{"compound": "a free-standing (011) film of 5 cation layers cut from polar orthorhombic (Pmn21) HfO2", "system": "indexed on a 3.4 × 5.1 × 3.8 Å cell, at -3% biaxial strain, bare, faces named by its polarization as cut", "method": "r2SCAN+rVV10", "remark": "this method missed its lab check; the film left that phase as it relaxed, and what it became depends on the search", "(d_1,2 − d_bulk)/d_bulk for cation planes numbered from the +P face [%]": 2.9, "(d_2,3 − d_bulk)/d_bulk for cation planes numbered from the +P face [%]": 3.5, "(d_3,4 − d_bulk)/d_bulk for cation planes numbered from the +P face [%]": 3.5, "(d_4,5 − d_bulk)/d_bulk for cation planes numbered from the +P face [%]": 2.9}